According to r2SCAN, La3RhAuO [P21/m] has an electric field gradient V<sub>zz</sub> at Rh of 3.57 ×10²¹ V/m², a η of the EFG at Rh of 0.63, an electric field gradient V<sub>zz</sub> at O of 0.34 ×10²¹ V/m², a η of the EFG at O of 0.99, a modulus of the oxygen nuclear quadrupole coupling e²Qq/h of 0.214 MHz and a highest NQR transition frequency for O of 0.057 MHz.
At the r2SCAN+rVV10 level, triclinic KC<sub>2</sub>O<sub>4</sub>N<sub>5</sub>·2H<sub>2</sub>O [P1] shows an electric field gradient V<sub>zz</sub> at K of -1.06 ×10²¹ V/m², a η of the EFG at K of 0.44, a modulus of the potassium nuclear quadrupole coupling e²Qq/h of 1.55 MHz and a highest NQR transition frequency for K of 0.798 MHz.